| Crystal | Symmetry | Case | Functional | Remark | Result |
|---|---|---|---|---|---|
| Zn2SnAs3 | #9 | - | DFT (LDA) | doubtful: it includes the strain energy of another functional's geometry | heat of formation 0.0 eV/atom |
| CrCu2Pd | Fm-3m | - | DFT-PBEsol | not the ground state | DOS near E_F (about ±0.2 eV) 1.002 states/eV per atom; average Fermi velocity 2.653 10⁵ m/s; spin polarisation in the vicinity of the Fermi level 51.11 %; elastic constant C11 147.9 GPa; elastic constant C12 157.8 GPa; elastic constant C44 106.9 GPa |
| SrAuSn3 | #107 | - | PET-OMat-S (machine-learned potential) | - | heat of formation -0.4 eV/atom |
| NaCdF3 | #161 | - | DFT-PBEsol | - | calculated E_g (direct) 3.349 eV |
| Li3SbS3 | #148 | - | DFT (LDA) | - | conduction-band effective mass 1.12 m0 |
| Li4CrFe3O8 | #10 | biaxially strained by -0.8% in the (001) plane | DFT-PBEsol | - | calculated bandgap 0.0 eV |
| PdZn4 | #71 | constrained to the PdCu4 lattice | DFT-r2SCAN | - | calculated bandgap 0.0 eV |
| Co5Ir2 | #12 | - | DFT-r2SCAN | - | calculated bandgap 0.0 eV |
| XeBr2 | I4/mmm | - | DFT (LDA) | - | heat of formation -0.2 eV/atom |
| Cs2NiH5 | #123 | - | DFT-HSE06 | doubtful | calculated bandgap 0.3 eV |
| PbTiAs2O8 | #12 | biaxially strained by +4.5% in the (010) plane | DFT-HSE06 | - | conduction-band effective mass 1.30 m0 |
| Rh6AgCu | #12 | - | DFT-PBEsol | - | average distance from the Rh site to its 12 nearest neighbors 2.681 Å |
| C9H5N | P-1 | at 0.5 GPa | r²SCAN+rVV10 | - | calculated bandgap 3.0 eV |
| Na2MnTeO6 | #146 | magnetic ordering: ferromagnetic | M08-HX | - | calculated bandgap 7.0 eV |
| Zr5NiZn4 | #123 | - | DFT-r2SCAN | - | heat of formation -0.3 eV/atom |
| Au4CuBi4 | #121 | - | vdW-DF3-opt1 | - | average volume per atom 24 A^3/atom |
| BaSrSc4O8 | #162 | constrained to the BaSrAl4O8 lattice | SG4 | - | calculated bandgap 4.5 eV |
| hexagonal ZnTe | #186 | - | DFT-r2SCAN | - | energy per atom referenced to the P63/mmc structure -217.8 meV per atom |
| Au2AlBO4 | #82 | - | DFT-r2SCAN | - | heat of formation -1.6 eV/atom |
| NbMoTe4 | #38 | uniaxially strained by -1.6% along [100] | r²SCAN+rVV10 | - | a-axis lattice constant 3.598 Å; b 13.99 Å; c-axis lattice parameter 6.277 Å; crystal density 7.349 g cm⁻³; average distance from each atom to its closest neighbor 2.739 Å; minimum first-shell distance around Nb 2.772 Å |
| C2H14F4O5TeZr | #2 | - | SevenNet-0+D3(BJ) (machine-learned potential) | - | min. optical phonon freq. at Γ (imag. as negative) 41.73 1/cm |
| ordered AuCd0.5Zn0.5 | #139 | - | RPA@r²SCAN | - | energy per atom referenced to the P4/mmm structure 43.90 meV per atom |
| K4WO5 | I4 | -1% biaxial strain in the (110) plane | DFT-r2SCAN | - | average volume per atom 17 A^3/atom |
| Ca2SnO4 | #55 | +3% equibiaxial strain in (010), other strain components zero | PBEsol+D3(BJ) | doubtful | reciprocal of the direction-averaged inverse hole effective mass 1.984 m0 |
| Ta3Co2Cu3 | P-62m | - | EAM (force field) | - | modulus of rigidity (Hill average) 55.00 GPa; Young's modulus E in the Hill approximation 148.3 GPa; elastic constant C11 249.3 GPa; elastic constant C12 121.6 GPa; elastic constant C13 150.1 GPa; elastic constant C33 161.9 GPa |
| AgAlGeS4 | C2 | - | DFT-r2SCAN | - | conduction-band effective mass 0.97 m0 |
| Fe4Co3Ni | #139 | - | N12 | - | magnetic moment 2.0 μB/atom |
| C10H8N2S | #2 | P = 4.5 GPa | r²SCAN+D3(BJ)-ATM | - | conduction-band effective mass 2.33 m0 |
| Xe | #194 | P = 6 GPa | r²SCAN+D3(BJ) | - | average volume per atom 39 A^3/atom |
| BaCaNH | #186 | - | PBEsol+D3 | - | average volume per atom 19 A^3/atom |
| Sn3Ge3STe5 | #8 | - | AM05 | doubtful: it includes the strain energy of another functional's geometry | heat of formation -0.2 eV/atom |
| RuCo2NiAl4 | #123 | biaxially strained by +1.2% in the (100) plane | HSE03 | - | magnetic moment 0.2 μB/atom |